Simulation summary

| crystal | space group | method | remark | result | observed |
|---|---|---|---|---|---|
| PbTeO3 | P41 | DFT-r2SCAN | - | density 7.37 g/cm³; decomposition energy (negative if stable) -10 meV atom⁻¹; cohesive energy 3.94 eV atom⁻¹ | PbTeO3 (plumbotellurite, α, orthorhombic): density = 7.2 g/cm³ |
| orthorhombic GeK2O10V3 | Pna2_1 | r2SCAN+U | the magnetic order is undecided | maximum local magnetic moment 0.78 μ_B; μ_0M 0.00 T; energy by which FM order is favored over the best competing order -1 meV per magnetic atom | - |